tetragonal GaPd2Mn (space group I4/mmm), neutral V_Pd, 32-atom cell by DFT-r2SCAN -> mean outward relaxation of the nearest neighbours around the defect -0.038 angstrom, maximum displacement of a host atom from its unrelaxed position 0.093 angstrom
orthorhombic Hg2CdSeTe2 (space group Imm2), neutral V_Te (next to 2 Cd and 2 Hg), 30-atom cell by DFT-PBEsol -> theoretical largest energy gap near the Fermi level 0.302 eV, theoretical HOMO-LUMO energy gap ΔEHL 0.302 eV
tetragonal BiIn9Mg2 (space group P4/mmm), Cd_Mg, 1 in 4 by DFT-r2SCAN -> energy of substitution 0.3 eV
monoclinic AlGaS2Se (0 1 0) (space group Cm), 7.5 Å film by DFT-PBEsol -> electron affinity 4.0 eV
orthorhombic Ga2In3PSb4 (space group Imm2) by DFT-r2SCAN -> electronic density of states near the Fermi level (within about 0.2 eV) 0.015 states/eV per atom
AgAlSTe (space group Cc) by DFT-r2SCAN -> electron effective mass 0.18 mₑ
monoclinic GaNa2I3 (space group C2/m), Cl_I (site 1 of 2), 1 in 15 by DFT-HSE06 -> theoretical largest energy gap near the Fermi level 3.361 eV, theoretical HOMO-LUMO energy gap ΔEHL 3.361 eV
orthorhombic SnPbZn2Rb4 (space group Amm2), neutral Sn_Pb, 32-atom cell, from the pure elements by DFT-r2SCAN -> formation energy E_f -0.1 eV
trigonal GaIn3Se2S2 (space group P3m1), Sn_In (site 4 of 6), 1 in 18 by DFT (LDA) (remark: doubtful: it includes the strain energy of another functional's geometry) -> energy of substitution 1.4 eV
tetragonal AlZnFe2 (space group I4/mmm), Hg_Zn, 1 in 9 by DFT-PBEsol -> energy of substitution 1.2 eV
CeCoGe3, (100) film, about 11 Å thick, with Y for the outermost Ce by DFT-PBEsol (remark: doubtful) -> electronic density of states near the Fermi level (within about 0.2 eV) 1.019 states/eV per atom, spin polarisation of the electronic states near the Fermi level 33.36 %
monoclinic Sn2Hf2S5Te3 (space group Cm), neutral V_Te (4-fold site), 36-atom cell, from the pure elements by DFT-HSE06 (remark: doubtful: it includes the strain energy of another functional's geometry) -> formation energy E_f 0.2 eV
cubic ZnNiY2 (space group Fm-3m), Co_Ni, 1 in 8 by DFT-r2SCAN -> energy of substitution 0.7 eV
cubic VScF6 (space group Fm-3m), neutral Vac_V, 32-atom cell by DFT-r2SCAN (remark: doubtful: the run may have ended in a false, metastable or unconverged electronic or spin state) -> electronic density of states near the Fermi level (within about 0.4 eV) 0.474 states/eV per atom, spin polarisation of the electronic states near the Fermi level 64.90 %
Ba4LaO5 (space group I4) by SevenNet-0 (machine-learned potential) -> cell volume per atom 21 A^3/atom
δ-Ni2Al3, Ru_Ni, 1 in 12 by AM05 (remark: doubtful: it includes the strain energy of another functional's geometry) -> energy of substitution 0.7 eV
AgNiO2, (100) film, about 10 Å thick (on the ordered crystal's own axes) by DFT (LDA) -> magnetic moment per atom 0.2 Bohr magnetons per atom
monoclinic ordered AlAs0.75Sb0.25 (space group Cm) by DFT-r2SCAN -> length of lattice vector a 13.47 angstrom, unit-cell edge length b 8.186 angstrom, length of lattice vector c 9.775 angstrom
triclinic Bi4Sb2S2Te7 (space group P1), freestanding sheet, 2 layers by PET-OMat-S+D3(BJ) (machine-learned potential) -> energy of cleavage 0.4 J/m²
tetragonal Rb2Cs2OAt2 (space group I4/mmm) by TASK -> electron effective mass 0.36 mₑ
hexagonal Hf5Si3 (space group P63/mcm), Sc_Hf (15-fold site), 10% Sc by DFT-HSE06 -> electronic density of states near the Fermi level (within about 0.4 eV) 0.361 states/eV per atom
monoclinic ordered Al0.5In0.5Se (space group Cm) by r2SCAN+D3(BJ) -> mean interatomic distance between indium and its 4 nearest neighbouring atoms 2.676 angstrom, mean interatomic distance between aluminum and its 4 nearest neighbouring atoms 2.482 angstrom
Hf2SiAsTe2, freestanding sheet by DFT-HSE06 -> work function φ 4.3 eV
orthorhombic Hg2Cd2MgS5 (1 0 0) (space group Imm2), 8.2 Å film by HSEsol -> theoretical lowest direct bandgap 2.064 eV